Crystal, Theory, Shortest Al_ads–Al_surf distance [Å], Minimum adsorbate–surface F–Al distance [Å], d_Al–C of the adsorbed species [Å], C–C bond length in the adsorbate [Å], d_Al–F of the adsorbed species [Å]
"Al(CH3CH(CH2)CH3)2F adsorbed on a (10-11)-oriented, aluminum-terminated Ni2Al3 substrate", rev-vdW-DF2, 2.65, 1.84, 2.00, 1.53, 1.90